DFT results

With DFT-PBEsol, we obtain for Mo2TaZr2Hf [Imm2, #44] a volume of 19 Å³/atom.
Calculations on VNiAuF6 [P42nm, #102] with PBE+U yield a net moment of 0.4 μB/atom.